Crystal	Symmetry	Functional	Result
CuS2O5	C2/c	r²SCAN+rVV10	C<sub>46</sub> -5.5 GPa
LaSnSb (lanthanum tin antimonide)	Cmcm, #63	r²SCAN+rVV10	formation energy from the elements -0.88 eV/atom
SbTe<sub>3</sub>	P4/mmm, #123	r²SCAN+rVV10	reflectance (λ = 450 nm) 93 %; reflectance (λ = 550 nm) 94 %; reflectance (λ = 633 nm) 95 %; reflectance (λ = 650 nm) 95 %
intermetallic ZrTiCu<sub>2</sub>	P4/mmm, #123	DFT-r2SCAN	absorption cross section per particle volume (C<sub>abs</sub>/V) for a small sphere immersed in water, 400 to 700 nm 19 μm²/μm³; absorption cross section per particle volume (C<sub>abs</sub>/V) for a small sphere immersed in water, 700 to 1350 nm 6.2 μm²/μm³
BaPbF<sub>6</sub> (barium hexafluoroplumbate)	R-3m, #166	r²SCAN with spin–orbit coupling	valence-band spin-splitting energy 0.00 meV; spin-splitting parameter α of the valence band 0.00 eV Å; spin splitting Δ<sub>CB</sub> 0.00 meV; spin-splitting coefficient α<sub>CB</sub> 0.00 eV Å
MoAl	Fd-3m	DFT-r2SCAN	plasma frequency ω<sub>p</sub> 3.48 eV; root-mean-square Fermi velocity 5.43 ×10⁵ m/s; product of electrical resistivity ρ and carrier mean free path λ 23.5 ×10⁻¹⁶ Ω m²
Zr<sub>8</sub>Sn<sub>2</sub>C<sub>3</sub>N<sub>3</sub>	P-3m1, #164	DFT-r2SCAN	shear elastic modulus 115 GPa; Young's modulus 285 GPa; Poisson's coefficient ν 0.24; theoretical density 7.19 g/cm3; bulk modulus (K) 181 GPa; universal elastic anisotropy (A<sub>U</sub>) 0.01
BaSb<sub>2</sub>Se<sub>4</sub>	P2<sub>1</sub>/c, #14	r²SCAN+rVV10	electron effective mass at 12° from the c axis 0.30 m_0; electron mass in a direction 12° away from the perpendicular to the b–c plane 1.1 m_0; electron effective mass along [010] 2.7 m_0
HfTi<sub>2</sub>C (hafnium titanium carbide)	Cmmm, #65	DFT-r2SCAN	average net Bader charge per Hf atom 0.63 e; average net Bader charge per Ti atom 0.82 e; average net Bader charge per C atom -2.27 e
NbVCo<sub>2</sub>Si<sub>2</sub> (niobium vanadium cobalt silicide)	Pm, #6	DFT-r2SCAN	average Bader volume per Nb atom 13.3 Å^3; average Bader volume per V atom 10.1 Å^3; average Bader volume per Co atom 14.2 Å^3; average Bader volume per Si atom 15.6 Å^3
MgAg<sub>5</sub>Sb (magnesium silver antimonide)	P4/mmm, #123	DFT-r2SCAN	orbital-resolved DOS at E<sub>F</sub> for Ag 4d (eV⁻¹ per Ag atom) 0.058; orbital-resolved DOS at E<sub>F</sub> for Sb 5s (eV⁻¹ per Sb atom) 0.037; orbital-resolved DOS at E<sub>F</sub> for Sb 5p (eV⁻¹ per Sb atom) 0.97
Ag<sub>3</sub>MnPd<sub>3</sub>O<sub>8</sub> (silver manganese palladium oxide)	C2/m, #12	DFT-r2SCAN	volume per atom 13.6 A^3/atom
MgZnSe<sub>2</sub> (magnesium zinc selenide)	I-42d, #122	r²SCAN+rVV10	magnitude of C<sub>Q</sub>(Zn) 0.925 MHz; highest ν<sub>NQR</sub>(Zn) 0.278 MHz; V<sub>zz</sub> at the Se nucleus -7.72 ×10²¹ V/m²; asymmetry parameter η of the Se EFG tensor 0.98
Rb<sub>3</sub>HgPd<sub>2</sub>F<sub>9</sub> (rubidium mercury palladium fluoride)	P-3m1, #164	r²SCAN shifted to the HSE06 gap	ordinary-ray index of refraction at a wavelength of 589 nm 1.87; refractive index at 589 nm for light polarized along c 1.90
HfNF	Pmmn	r²SCAN with spin–orbit coupling	valence-band spin-splitting energy 0.00 meV; spin-splitting parameter α of the valence band 0.00 eV Å; spin splitting Δ<sub>CB</sub> 0.00 meV; spin-splitting coefficient α<sub>CB</sub> 0.00 eV Å
intermetallic Ag<sub>3</sub>AuZn<sub>4</sub>	I4/mmm, #139	DFT-r2SCAN	nearest-neighbour Ag–Zn distance 2.72 Å; nearest-neighbour Au–Zn distance 2.72 Å